Calculated properties

r2SCAN gives a Zn atom (bonded to 4 O; 2.64 Å from the defect) at an O vacancy (charge +2; the missing O was bonded to 1 Ga and 2 Zn; nearest metals Zn at 2.6 Å, Zn at 2.8 Å, Zn at 2.9 Å, Ga at 2.9 Å and Ga at 3.5 Å) in InGaZnO$_{4}$ with an amorphous structure (remark: not checked against measurements; a learned potential made the glass; without the cell's charged background, about 0.2 eV higher per unit of positive charge; with the core hole its sign may differ) an initial-state Zn 1s core-level binding energy shift relative to the Zn average in the defect-free film of 0.75 eV and an initial-state zinc 1s core-electron binding energy minus that of the same atom without the defect of 0.37 eV.
r2SCAN gives a Zn atom (bonded to 4 O; 3.17 Å from the defect) at interstitial H (charge +1; as a hydroxyl; nearest metals Zn at 2.5 Å, Zn at 2.5 Å, In at 2.8 Å, In at 2.9 Å and In at 3.1 Å) in amorphous InZnO_x (In/Zn = 1/1) (remark: not checked against measurements; a learned potential made the glass; without the cell's charged background, about 0.2 eV higher per unit of positive charge; with the core hole its sign may differ) an initial-state Zn 1s core-level binding energy shift relative to the Zn average in the defect-free film of 0.29 eV and an initial-state zinc 1s core-electron binding energy minus that of the same atom without the defect of 0.09 eV.